Within DFT (r2SCAN), WMoIrCu (Pmm2, orthorhombic) (+1% uniaxial strain along [010]) is found to have a cell volume per atom of 14.4 A^3/atom. Within DFT (PBEsol), MgCd3SSe3 (P3m1, trigonal) (-4.5% biaxial strain in the (0001) plane) is found to have a cell volume per atom of 25.3 A^3/atom. Within DFT-LDA, Hf2SnO (Cc, monoclinic) is found to have a cell volume per atom of 17.3 A^3/atom. Within PET-OMat-S (machine-learned potential), Ir3Co4 (R3m, rhombohedral) (-1% uniaxial strain along [1-100]) is found to have a cell volume per atom of 12.7 A^3/atom. Cu2MoO4 (C2/c) was studied in DFT (PBEsol), where its cell volume per atom equals 14.1 A^3/atom. Within DFT (r2SCAN), Ga2AlAsP2 (C222_1, orthorhombic) is found to have a cell volume per atom of 21.1 A^3/atom. Within DFT (r2SCAN), Na2IrBr5 (P4/mmm, tetragonal) is found to have a cell volume per atom of 31.5 A^3/atom. GaScO3 (Cmcm, orthorhombic) was studied in DFT (PBEsol), where its cell volume per atom equals 9.7 A^3/atom.